Calculated properties

[ωB97M-V//ωB97X-D3(BJ)] gaseous S(OH)(OEt), name: ethoxo(hydroxo)sulfur: S-centred 3p character of the orbital holding the additional electron in the structurally rearranged anion = 63 %, O-centred 2p character of the orbital holding the additional electron in the structurally rearranged anion = 33 %, ⟨r²⟩^(1/2) of the extra electron's orbital in the rearranged anion = 1.6 Å